Simulation summary

In₃AlP₂As₂ in Amm2, +1.5% [001] uniaxial strain, lateral dimensions fixed; r2SCAN; softest optical mode frequency at q = 0 (negative if unstable): 48.22 cm-1
Ba₂AgCu in R3m; r2SCAN (remark: without LO-TO splitting); ω_max(Γ): 136 cm-1
V₅Ni in P2/m; r2SCAN; softest optical mode frequency at q = 0 (negative if unstable): 143.6 cm-1
Rh₂CuAl₃ in P4/mmm; PBEsol+DMFT; maximum dynamically screened moment of a d shell in the paramagnetic state: 0.000 Bohr magnetons; max. d-shell μ_inst: 1.106 Bohr magnetons; QP mass enhancement: 1.053
Ba₃SnO in Pm3̄m, in the Sr₃SnO lattice; LDA; calculated E_g: 0.0 eV
stannite CuZn₂InS₄ in I4̄2m; r2SCAN; softest optical mode frequency at q = 0 (negative if unstable): 82.65 cm-1
Ca₄AsBiO in I4mm; PBEsol; stiffness matrix element C13: 25.10 GPa; stiffness matrix element C33: 85.09 GPa; stiffness matrix element C44: 31.56 GPa; isotropic Poisson ratio (VRH): 0.216; polycrystalline P-wave velocity: 4.670 km s⁻¹; transverse wave speed c_T in a polycrystalline solid: 2.812 km s⁻¹
YScInN₃ in Imm2; PBE0; calculated minimum direct band gap: 3.442 eV
InGa3As2Sb2 in Amm2, at 2 GPa; B3LYP+SOC; atomic volume: 28 Å³/atom
β-LiAl, +1.5% (110) biaxial strain; r2SCAN; mean density of states in a window of roughly ±0.2 eV centred on E_F: 0.154 states/eV per atom; ⟨v_F⟩: 5.381 10⁵ m/s; direction-averaged Drude plasma frequency: 2.598 eV; strain energy per atom: 2.786 meV atom⁻¹; mean in-plane normal stress in the tension-positive convention: 1.829 GPa
infinite-layer SrCuO₂; AM05 (remark: doubtful: it includes the strain energy of another functional's geometry); formation enthalpy: -1.8 eV per atom
WNi in Pmma; r2SCAN; formation enthalpy: 0.1 eV per atom